DFT results

1. Ta3Co2B4 in C2/m: GGA-PBE net magnetization 0.00 Bohr magnetons per atom
2. ordered La2Mg0.5Zn2.5 in P4/m: GGA-PBE volume per atom 26.1 Å³ per atom
3. Sr2MnSbO6 in I4/mmm: r²SCAN volume per atom 12.4 Å³ per atom
4. VMn2Rh in Fm-3m: GGA-PBE largest site-resolved magnetic moment 2.88 Bohr magnetons, magnetisation μ_0M 0.91 T, unsigned degree of spin polarisation at E_F 43 %
5. Ni2SiP3 in P21: r²SCAN incompressibility 146 GPa
6. antiperovskite Nd3PbN in Pm-3m: GGA-PBE volume per atom 25.6 Å³ per atom
7. CuAlTe2 in I-42d: HSE calculated direct gap E_g^dir 2.22 eV, density 5.19 g cm⁻³, formation energy with respect to competing phases -84 meV/atom; vs observed: band gap 2.06 eV (chalcopyrite, 300 K), density 5.5 g/cm³ (chalcopyrite)
8. WO3 in Ibam, start: r²SCAN: G₀W₀@r2SCAN lowest direct E_g^QP (G0W0 from r2SCAN) 2.54 eV, G₀W₀/r²SCAN gap difference E_g(direct) − E_g(fundamental) 0.00 eV; vs observed: WO3 (P21/c): smallest direct gap 3.5 eV (direct optical gap, photoelectrochemical)